Within DFT (r2SCAN), tetragonal Pa3Pt (P42/mcm) is found to have a net moment of 0.32 μB per atom.
hexagonal MoO3 (P63/m) was studied in r2SCAN+U, where its net moment equals 0.00 μB per atom.
Within DFT (r2SCAN), tetragonal LuFe4P2 (P42/mnm) is found to have a net moment of 1.45 μB per atom.
Within DFT (r2SCAN), rhombohedral LuAlO3 (R3c) is found to have a net moment of 0.00 μB per atom.